Computed values

1. Si–H oxidation in SiH2(SiH3)–H (Si model cluster) by HO2⁻(aq), 3 extra explicit H2O, [etchant] = 1 M, multistep oxidation pathway: DLPNO-CCSD(T)/CBS//B3LYP-D4 plus ωB97M-V/SMD solvation (remark: this method missed its lab check; the change with temperature is unreliable) log10 of the Eyring rate per bond in s⁻¹ (80 °C, 1 mol/L of etchant) 1.1
2. monoclinic HfO2, vacancy-mediated F diffusion on the O sublattice, path: the lowest for long-range travel within one plane, charge +1: r²SCAN (remark: a rival form or path lies close; it may have changed its form; not checked against measurements) migration barrier at +2% biaxial strain in the (001) plane 2.888 eV
3. wurtzite GaN with compensating vacancies on 2.08% of the cation sites and compensating vacancies on 2.08% of the N sites, stress-free, Ga47N47 cell, uniform polarization reversal through the layered hexagonal structure: LDA spontaneous polarization (half the charge switched along c) 131.2 μC/cm²
4. a-In–Ga–Zn–O with cation ratio In:Ga:Zn = 4:1:1, O atom (bonded to 2 In and 1 Ga; 3.39 Å from the defect) at an O vacancy holding one H (charge +1; as H on metal; the missing O was bonded to 2 In and 2 Ga; nearest metals Ga at 1.8 Å, Ga at 2.0 Å, In at 2.3 Å, In at 2.4 Å and Ga at 3.4 Å): r²SCAN (remark: such values missed their lab check; a learned potential made the glass) quadrupole coupling C_Q of ¹⁷O 4.01 MHz, field-gradient asymmetry η 0.33
5. the reaction HCl* → Cl* + H* on Si-terminated NiSi2(111): rev-vdW-DF2 (remark: this method missed its lab check) activation barrier from the adsorbed reactant 0.25 eV, energy of the transition state relative to the gas-phase reactant 0.05 eV
6. fluorinated ZnO(10-10) in the wurtzite structure, 11.9×10¹⁴ F/cm², reaction Zn* + 2 F* + H2O(g) → Zn vacancy + ZnF(OH)(g) + HF(g) at a top Zn atom (originally bonded to 4 F and 1 O), 1.34 nm² supercell: ωB97M-V//r2SCAN+rVV10 (remark: r2SCAN+rVV10 missed its lab check on which materials etch; the surface is metastable, as it has a lower form) overall reaction energy per atom removed 2.97 eV
7. amorphous TiO2 with 4.1 OH per nm², reaction [C5H7O2]* + Ru(tmm)(CO)3 → [C5H7O2]Ru(tmm)(CO)2* + CO (Ru(tmm)(CO)3 = tricarbonyl(trimethylenemethane)ruthenium) at a full inhibitor layer of acetylacetone (enol) (bound by Hacac + OH* → C5H7O2* + H2O; 2.0 per nm²), 1.46 nm² cell: r2SCAN+rVV10 (remark: one patch of a glass that a learned potential made) reacting Ru-O distance at the transition state 3.25 Å, reacting Ru-C distance at the transition state 3.15 Å
8. polar o-Hf0.5Zr0.5O2 with 3.12% of the cations replaced by Zn and 1.56% of the O sites left vacant as compensation, film orientation (001), -2% biaxial strain, Zr16Hf15ZnO63 simulation cell, one quasi-random structure: r2SCAN+rVV10 mean Bader charge of Zn 1.37 e, mean Bader charge of Hf 2.72 e, mean Bader charge of Zr 2.68 e, mean Bader charge of O -1.35 e
9. I(ads) on tetragonal MoSi2(112), Si-terminated: RPBE//rev-vdW-DF2 (remark: the same calculation in rev-vdW-DF2 missed its lab check on binding energies) harmonic free energy of adsorption at 10 Pa (200 °C) -1.33 eV, harmonic free energy of adsorption at 10 Pa (300 °C) -1.13 eV, harmonic free energy of adsorption at 10 Pa (400 °C) -0.93 eV
10. pair of neutral Li and Kr atoms in vacuum, classical trajectories on the repulsive branch of the lowest potential curve found, Kr impinging on stationary Li, laboratory impact energy: scalar-relativistic r2SCAN (remark: not checked against measurements) nuclear stopping cross section (at 1307 eV) 381 eV Å², nuclear stopping cross section (at 3922 eV) 549 eV Å², nuclear stopping cross section (at 13075 eV) 730 eV Å², nuclear stopping cross section (at 39224 eV) 793 eV Å²
11. dissociative electron ionisation of an isolated FeBr(CO)3 molecule giving neutral Fe(CO)3, Br⁺ and 2 outgoing electrons: r2SCAN-D4//ωB97X-D3(BJ) (remark: not checked against measurements; a ground state's spin is unsure) thermochemical threshold energy at 0 K 14.80 eV
12. pair of neutral In and W atoms in vacuum, lowest-lying state found, rV(r)/(Z_1Z_2) in atomic units: scalar-relativistic r2SCAN (remark: not checked against measurements) screening function (0.9 Å apart) 0.00750, screening function (1 Å apart) 0.00523